{"formula": "orthorhombic Hf0.5Zr0.5O2 between W(001) electrodes", "case": "W atom (bonded to 1 O at 2.09 Å, 6 W at 2.50 to 3.14 Å and 1 La at 3.41 Å; bonded to the added La; in the electrode's outer plane that the polarization points towards) at La on Hf's site (2.4 Å into the orthorhombic Hf0.5Zr0.5O2 from the electrode's outer plane that the polarization points towards) in a stack", "xc": "PBEsol ΔSCF on r2SCAN geometries", "remark": "atoms' shifts narrowly missed their lab check; one small model of the interface", "EB(W 4f, with defect) − EB(W 4f, same atom without defect) [eV]": -0.18, "W 4f ΔBE, initial-state part (with defect minus without, same atom) [eV]": -0.17, "W 4f chemical shift due to final-state effects, relative to the same atom in the defect-free system [eV]": -0.01}
{"formula": "a free-standing (0001) film of 7 cation layers cut from wurtzite (P63mc) AlN", "case": "2×2 cell, with 3 × (OH⁻ added on the positive face and H⁺ added on the negative face), doped with 1 Ga for Al per 33 Å² cell, dopants in the middle layers", "xc": "r2SCAN on r2SCAN+rVV10 geometries", "remark": "not checked against measurements; sensitive to the arrangement of H; its sign can depend on which middle layer the dopants took", "vacuum-level offset of the doped film minus that of the undoped film (positively polarized surface relative to negatively polarized surface) [eV]": -0.08}
{"formula": "Si(100)-(2×1):H,OH with one of each on every dimer and all OH along the same edge of the row", "case": "C atom (in a molecule with no bond to the surface; bonded to 3 H and C; one of 2 alike) of intact adsorbed acetone, coverage 0.85 per nm²", "xc": "r2SCAN ΔSCF on r2SCAN+rVV10 geometries", "remark": "not checked against measurements; the surface is metastable, as it has a lower form; at best metastable, as a reacted form is lower", "C 1s core-level shift (CLS) relative to C bonded to 3 H and C in gas-phase acetone [eV]": -0.29, "initial-state part of the C 1s shift (relative to C bonded to 3 H and C in gaseous acetone) [eV]": 0.95, "final-state (screening) part of the C 1s shift (relative to C bonded to 3 H and C in gaseous acetone) [eV]": -1.24}
{"formula": "gaseous RhH", "case": "name: rhodium monohydride", "xc": "binary-encounter-Bethe (BEB) theory on G0W0 levels//ωB97X-D3(BJ)", "remark": "not checked against measurements", "total cross section for ionization by electron impact at 10 eV [Å²]": 0.396, "total cross section for ionization by electron impact at 12 eV [Å²]": 1.26, "total cross section for ionization by electron impact at 15 eV [Å²]": 2.63, "total cross section for ionization by electron impact at 20 eV [Å²]": 4.36, "total cross section for ionization by electron impact at 30 eV [Å²]": 6.30, "total cross section for ionization by electron impact at 50 eV [Å²]": 7.59}
{"formula": "fourth intermediate in the aqueous cleavage of the Si-N bond of Si(NH2)(OH)2-N(SiH3)2 (a cluster model of silicon nitride) by two HF", "case": "3 further explicit waters, etchant at 1 mol/L, its parts already together, associative path; at this point: adduct", "xc": "B3LYP-D4/C-PCM", "length of the Si–N bond to the leaving group [Å]": 2.004}
{"formula": "initially clean Cu(110) with 8.4 Br atoms added per nm²", "case": "recoil ejection of Br from the surface, kick along the outward normal to the Br atom, which has 5 Br-Cu bonds to the surface and lies 0.16 Å below the highest atom, 0.72 nm² cell at 0 K", "xc": "r2SCAN molecular dynamics", "remark": "not checked against measurements; may be off, as the trajectory didn't conserve energy well", "estimated asymptotic outward kinetic energy of Br for an initial recoil energy of 3.157 eV [eV]": 0.02}
{"formula": "a-In–Ga–Zn–O with cation ratio In:Ga:Zn = 2:1:3", "case": "O atom (bonded to 2 In and 2 Zn; 2.61 Å from the defect) at interstitial H (charge -1; as a hydroxyl; nearest metals Ga at 2.3 Å, Zn at 2.6 Å, Ga at 2.6 Å, In at 2.8 Å and In at 2.8 Å)", "xc": "DFT-r2SCAN", "remark": "such values missed their lab check; a learned potential made the glass; metals trap two of the electrons, and in HSE06 such forms are almost never as stable as charge +1; includes a lasting rearrangement of the glass", "¹⁷O quadrupolar coupling constant C_Q [MHz]": 0.84, "quadrupolar asymmetry": 0.81}
{"formula": "SiO2(101) (α-cristobalite, 4.9 single silanols/nm²)", "case": "reaction O-GaEt2* + N2H4 → O-GaEt(NHNH2)* + C2H6 (co-reactant's ligand exchange; following O-H* + GaEt3 → O-GaEt2* + C2H6; the grafted Ga is bonded to one O and one OH of the surface), 1.63 nm² cell", "xc": "r2SCAN+rVV10", "ΔZPE‡ relative to the adsorbed pre-reaction complex [eV]": -0.12, "ZPE contribution to the barrier height measured from the separated reactants [eV]": -0.07, "ΔZPVE from isolated reactants to isolated products [eV]": -0.04}
{"formula": "(-111) surface of monoclinic ZrO2, hydroxylated with 4.5 bridging OH per nm²", "case": "reaction O-Zr(OtBu)3* + H2O → O-Zr(OH)(OtBu)2* + tBuOH (co-reactant's ligand exchange; following O-H* + Zr(OtBu)4 → O-Zr(OtBu)3* + tBuOH; the grafted Zr is bonded to two O of the surface), 1.33 nm² cell", "xc": "r2SCAN+rVV10", "remark": "so low a frequency is only rough", "imaginary wavenumber of the transition state (lower limit) [1/cm]": 131}
{"formula": "a-In–Ga–Zn–O with cation ratio In:Ga:Zn = 5:1:6", "case": "In atom (bonded to 5 O at 2.09 to 2.19 Å), defect-free, quenched sample 5", "xc": "r2SCAN with semicore states", "remark": "such values missed their lab check, which had only other elements; a learned potential made the glass", "C_Q(¹¹⁵In) [MHz]": 159}
{"formula": "a-In–Ga–Zn–O with cation ratio In:Ga:Zn = 5:1:3", "case": "O atom (of a hydroxyl; neighbours In at 2.19 Å (which has 6 O), In at 2.32 Å (5 O), In at 2.41 Å (6 O); H at 0.985 Å; 0.98 Å from the defect) at two interstitial H from a split H2 (charge 0; as one H on metal and a hydroxyl; the metals nearest to either H are Zn at 1.7 Å, Zn at 2.0 Å, In at 2.5 Å, In at 2.6 Å and In at 2.6 Å)", "xc": "r2SCAN ΔSCF", "remark": "a learned potential made the glass", "O 1s core-level binding energy shift relative to the O average in the defect-free film [eV]": 1.40}
{"formula": "dissociation of adsorbed Cu(CH3CH(CH3)NC(CH2)NCH(CH3)CH3) into adsorbed Cu and adsorbed CH3CH(CH3)NC(CH2)NCH(CH3)CH3 on the Al/Cu-terminated (001) surface of η2-CuAl, indexed with b < c < a", "xc": "RPBE//rev-vdW-DF2", "activation barrier relative to the adsorbed reactant [eV]": 1.05}
{"formula": "cubic LiF", "sg": "Fm-3m", "case": "in shear on (110) along [1-10], other stresses relaxed", "xc": "RPBE", "remark": "the same calculation in r2SCAN missed its lab check; in r2SCAN an instability sets in before the peak", "theoretical shear strength at the first true-stress peak [GPa]": 3.02}
{"formula": "bare MgO(100)", "case": "surface Mg atom (bonded to 5 O, and to F of the adsorbate; level with the adsorbate-free surface's top heavy atom) beside intact adsorbed hexafluoroacetylacetone (enol), coverage 0.71 per nm²", "xc": "HSE06 ΔSCF on r2SCAN+rVV10 geometries", "remark": "its lab check passed, but had no case like this; its calibration, in a metal, may not carry over; at best metastable, as a reacted form is lower; a bond of the surface opens", "Mg 2p3/2 core-level binding energy (CLBE, from the surface's pre-adsorption vacuum level, aligned to one measured peak) [eV]": 54.21}
{"formula": "aminated m-HfO2(001) surface with bridging NH2 and bridging OH coverages of 3.8 and 3.8 nm⁻², respectively", "case": "reacted NF3 (split into F2N (on N) and F (on Hf)), coverage 0.95 per nm²", "xc": "r2SCAN on r2SCAN+rVV10 geometries", "remark": "the surface is metastable, as it has a lower form; other products may be lower", "adsorbate-induced VL shift vs. the surface before adsorption [eV]": 0.46}
{"formula": "bare (110)-oriented tantalum surface", "case": "ordered monolayer of the carboxylic acid C5H10O2 (R-COOH → RCOO* + ½ H2, R = butyl), 5.21 molecules per nm², 2 per cell", "xc": "rev-vdW-DF2", "remark": "a carboxylate has bent over, and binds through its carbon too", "mean molecule–substrate bond count [per molecule]": 8}
{"formula": "the reaction (CH3)3CNH* → CH3C(CH3)NH* + CH3* on Hf/N-terminated HfN(100)", "xc": "rev-vdW-DF2", "stretched C–C distance of the dissociating bond in the transition state [Å]": 2.26, "ν‡ (magnitude of the imaginary frequency, fixed slab) [1/cm]": 539, "net Bader charge of the adsorbate at the transition state [e]": -0.70, "ZPE difference between transition state and initial state [eV]": -0.09}
{"formula": "wurtzite GaN", "case": "Cd_Ga-Cd_Ga, net spin 2 μB at charge 0 and 1 μB at charge -1", "xc": "HISS", "offset ΔQ of the potential energy curve minima for charge states 0 and -1 [amu^½ Å]": 1.88, "max. atomic displacement, 0/-1 [Å]": 0.11}
{"formula": "rutile GeO2", "sg": "P42/mnm", "case": "Sb on Ge's site, in its lowest form at each charge", "xc": "DFT-r2SCAN", "remark": "not checked against measurements", "V_rel (q = +1, EF = VBM) [Å^3]": 6.7, "defect relaxation volume in charge state +1 at EF = E_CBM [Å^3]": 14.9, "dE_f/dε_∥ ((001) biaxial strain, tension positive, charge state +1, EF = E_VBM) [meV/%]": -101, "linear coefficient of E_f(ε) for uniaxial stress in the [100] direction, ε > 0 in tension, charge state +1, εF at the VBM [meV/%]": -27}
{"formula": "amorphous In-Ga-Zn oxide (In:Ga:Zn = 1:4:1)", "case": "In atom (bonded to 5 O; to 6 O without the defect; 2.36 Å from the defect) at an O vacancy (charge +2; the missing O was bonded to 1 In, 2 Ga and 1 Zn; nearest metals In at 2.4 Å, Ga at 2.5 Å, Zn at 2.7 Å, Ga at 2.8 Å and Zn at 3.2 Å)", "xc": "HSE06 on r2SCAN geometries", "remark": "such values missed their lab check, which had only other elements; a learned potential made the glass; includes a lasting rearrangement of the glass", "C_Q(¹¹⁵In) [MHz]": -391}
{"formula": "LiNbO3-type LiTaO3", "case": "Au_Ta defect, with the pure elements as reservoirs", "xc": "r2SCAN with HSE06 band edges", "remark": "not checked against measurements", "ΔHf (EF = E_VBM + Eg/2) [eV]": 12.30, "preferred defect charge q with the electron chemical potential at mid-gap [e]": 0.00}
{"formula": "gaseous Ti(NEtMe)", "case": "name: (ethylmethylamido)titanium", "xc": "binary-encounter-Bethe (BEB) theory on G0W0 levels//ωB97X-D3(BJ)", "remark": "not checked against measurements; a ground state's spin is unsure", "total cross section for ionization by electron impact at 50 eV [Å²]": 16.8, "total cross section for ionization by electron impact at 70 eV [Å²]": 17.4, "total cross section for ionization by electron impact at 100 eV [Å²]": 16.7, "total cross section for ionization by electron impact at 200 eV [Å²]": 13.1, "total cross section for ionization by electron impact at 500 eV [Å²]": 7.66, "total cross section for ionization by electron impact at 1000 eV [Å²]": 4.64}
{"formula": "cubic GaSb", "sg": "F-43m", "case": "recoil event initiated on the antimony sublattice, bonded to 4 Ga, 144-atom cell at 0 K, kicked along [-0.2 -1 -0.57], 29° from pointing at a bonded neighbour, on a line that passes 1.3 Å from the Ga atom 2.3 Å ahead, one trajectory after a recoil of 14.3 eV", "xc": "RPBE on r2SCAN geometries", "remark": "not checked against measurements", "total formation energy of the relaxed residual defects [eV]": 3.15}
{"formula": "cubic Al4Sb3As", "sg": "P-43m", "case": "O_i defect, an ordered alloy", "xc": "DFT-HSE06", "remark": "a lower state may be missing; spin-orbit coupling matters here, and is left out; a charge may not be stable; this method missed its lab check", "E(+/0) - E_VBM [eV]": 0.07, "donor ionization energy (+/0) [eV]": 1.35}
{"formula": "the gas-phase dissociative electron attachment e⁻ + La(NHMe)3 → La(NHMe)2 + NHMe⁻", "xc": "B2GP-PLYP-D3(BJ)//ωB97X-D3(BJ)", "remark": "not checked against measurements", "thermodynamic threshold (T = 0 K) [eV]": 3.31}
{"formula": "OAc elimination from gaseous Y(OAc)3⁺ yielding Y(OAc)2⁺", "xc": "ωB97M-V//ωB97X-D3(BJ)", "remark": "not checked against measurements", "energy change on dissociation at 0 K [eV]": 1.55}
{"formula": "NbN", "sg": "Fm-3m", "case": "under a constant hydrostatic tension of 2 GPa, in shear on (110) along [1-10], other stresses relaxed, stress and strain counted from the hydrostatic state", "xc": "DFT-r2SCAN", "remark": "in r2SCAN the structure is unstable, or nearly so, even before it's strained", "volume strain εV under 21% applied shear strain [%]": 6.2}
{"formula": "hexagonal VN", "sg": "P-6m2", "case": "vacancy-mediated migration of Pt, on V's site, paired with a vacancy of V", "xc": "optB86b-vdW on r2SCAN geometries", "remark": "the same calculation in r2SCAN missed its lab check; a structure wasn't relaxed in its final electronic state", "extrinsic diffusion activation energy (fixed vacancy concentration) [eV]": 2.13}
{"formula": "hexagonal La2O3", "sg": "P-3m1", "case": "Zr_La-Hf_La, charge +1, spin 1/2, about Cs symmetry, nucleus: Zr with 5 O at 2.05 to 2.16 Å, part of the defect and with the most spin", "xc": "DFT-HSE06", "remark": "this charge is never the stable one; the sign means little, as η is near 1", "CQ(⁹¹Zr) [MHz]": 47.8, "η_EFG": 0.99}
{"formula": "fluorinated ZnO(10-10) surface of wurtzite, 11.9 F per nm²", "case": "Cl atom (bonded to Mo, and to 2 Zn of the surface) of intact adsorbed MoO2Cl2, coverage 0.75 per nm²", "xc": "HSE06 ΔSCF on r2SCAN+rVV10 geometries", "remark": "its lab check passed, but had no case like this; the surface is metastable, as it has a lower form; partly dissociated, with a bond stretched by over 18%; at best metastable, as a reacted form is lower; a bond of the surface opens", "Cl 2p3/2 core-level binding energy (CLBE, from the surface's pre-adsorption vacuum level, aligned to one measured peak) [eV]": 205.30}
{"formula": "the reaction NbH3Cp2(g) + 4 SiH3Cl(g) → NbSi2(s) + 2 CpH(g) + 2 SiH2Cl2(g) + 9/2 H2(g)", "xc": "ωB97M(2) with measured sublimation enthalpies and rev-vdW-DF2's formation energy of the solid", "remark": "the same calculation in ωB97M-V missed its lab check", "ΔHr at 298 K [eV]": -0.93}
{"formula": "the reaction Ni(dmap)2* → Ni(dmap)* + dmap* on Al/Ni-terminated NiAl(110) precovered with 12.2 Al per nm²", "case": "1.64 nm² cell, dmap: 1-dimethylamino-2-propoxide", "xc": "RPBE//rev-vdW-DF2", "remark": "the clean surface was searched harder than the layer; the saddle is mainly another motion than the bond's breaking; DFT didn't follow the whole path; the clean surface's value is doubtful; further bonds break past the saddle; it binds differently on the clean surface", "change in transition-state energy from the clean surface, with both energies relative to the gas [eV]": -0.97}